Simulation summary

r²SCAN gives La6NO5(010) (C2/m) (5.4 Å film) an average nearest-neighbor distance of 2.483 angstrom, a slab thickness between the outermost nuclei of 3.552 angstrom and a min. internuclear distance of 2.436 angstrom.

v2-sregTM gives Ir2GdSi2 (I4/mmm) (remark: not the ground state) a total magnetic moment per atom of 1.42 μ_B/atom.